First-principles data

When the reaction N-H* + N-Mg(C5H5)* → (N)2Mg* + CpH (later ligand exchange; following N-H* + MgCp2 → N-Mg(C5H5)* + CpH; the grafted Mg is bonded to one N and two NH2 of the surface) on β-Si<sub>3</sub>N<sub>4</sub>(0001) terminated with 6.0 NH<sub>2</sub> and 6.0 NH groups per nm² (in-plane supercell area of 1.50 nm²) is calculated with HSE06-D3(BJ)//r2SCAN+rVV10 (remark: r2SCAN+rVV10 missed its lab check on barriers), the activation barrier is 1.61 eV, the reverse barrier (from the adsorbed products) is 0.30 eV and the overall barrier (largest rise from any state to a later one, desorption included) is 1.94 eV. When the etch step (*O)2SiF2 + HF(g) + NH3(g) → (*O)SiF3 + *OH + NH3(g) (HF breaking the Si-O back bond, with NH3 as the proton's relay) on amorphous SiO<sub>2</sub> surface with an OH density of 4.1 nm⁻² (Si site with initial d(Si–F) = 1.58, 1.58 Å and d(Si–O) = 1.59, 1.61 Å, 1.45 nm² supercell) is calculated with ωB97M-V//r2SCAN+rVV10 (remark: r2SCAN+rVV10 missed its lab check on barriers; a barrierless path may exist; a higher saddle may lie on the way; one patch of a glass that a learned potential made; one site of one small amorphous model; the reference surface relaxed to a lower form; the saddle covers only a later part of the step; the surface is metastable, as it has a lower form), the activation barrier (from the start of the path) is 0.85 eV and the transition-state energy (relative to the separated reactants) is -0.97 eV. When the reaction SiHCl2* → SiHCl* + Cl* (decomposition of an adsorbed fragment; the group's Cl moves to a surface Si atom that is bonded to its site, and its Si atom bonds to a surface Si atom that is bonded to its site) at neighbouring atoms of two dimers in one row (Si-SiHCl2 and Si-H) on otherwise unpassivated Si(001)-(2×1) (A = 2.36 nm² per surface cell) is calculated with RPBE//r2SCAN+rVV10 (remark: r2SCAN+rVV10 missed its lab check on barriers; the reference surface isn't in its lowest form; the reference surface relaxed to a lower form), the activation barrier is 0.84 eV and the reverse barrier is 0.62 eV. When the reaction OH* + aniline → NHPh* + H2O (surface group's replacement) on amorphous InGaZnO4 with 6.9 OH per nm² (1.16 nm² cell) is calculated with rev-vdW-DF2//r2SCAN+rVV10 (remark: not checked against measurements; a higher saddle may lie on the way; one patch of a glass that a learned potential made; the barrier may be largely the molecule's release from another site), the activation barrier (from the adsorbed state) is 0.57 eV, the transition-state energy (relative to the separated reactants) is -0.47 eV and the reverse barrier (from the adsorbed products) is 0.13 eV. We ran r2SCAN+rVV10 on the reaction H2O(g) → OH* + H* (dissociative adsorption) at the two atoms of one dimer (bare C and bare C) on otherwise H-covered diamond(001)-2×1 (1.01 nm² cell) (remark: this method missed its lab check on barriers) and found that its activation barrier (from the adsorbed state) is 0.93 eV, its transition-state energy (relative to the separated reactants) is 0.59 eV and its reverse barrier is 3.62 eV. When the etch step (*Ge)(*GeH)2GeH + I(g) → (*Ge)(*GeH)2Ge• + HI(g) (I• taking H) on H/Ge(110) at a coverage of one H on every top-layer Ge atom (simulation cell of 1.36 nm²) is calculated with rev-vdW-DF2//r2SCAN+rVV10 (remark: r2SCAN+rVV10 missed its lab check on barriers; a barrierless path may exist; a lower path may exist; no saddle was found; semilocal DFT tends to lower or remove radicals' barriers), the activation barrier (from the adsorbed state) is 0.43 eV. We ran r2SCAN+rVV10 on the etch step COF2(g) → COF (on 1 Hf and 1 O) + F (on 2 Hf), with the surface's O-Hf formed, and Hf-O and O-Hf parted (COF2 breaking its C-F bond) on amorphous HfO<sub>2</sub> at zero adsorbate coverage (surface area of 1.19 nm² per cell) (remark: not checked against measurements; no saddle was found; one patch of a glass that a learned potential made; the barrier from the intact adsorbed state is unknown) and found that its activation barrier (from the start of the path) is 0.00 eV. We ran HSE06-D3(BJ)//r2SCAN+rVV10 on the reaction GeH3* → GeH2* + H* (decomposition of an adsorbed fragment; the group's H moves to a surface Ge atom that is three or more bonds from its site, and its Ge atom bonds to a surface Ge atom that is two bonds from its site) at the two atoms of one dimer (Ge-GeH3 and Ge-H) on otherwise clean Si(001)-2×1, with its top layer of Ge (2.36 nm² cell) (remark: r2SCAN+rVV10 missed its lab check on barriers; a state with two lone dangling bonds may have a lower, spin-polarized form) and found that its activation barrier is 0.95 eV and its reverse barrier is 0.92 eV.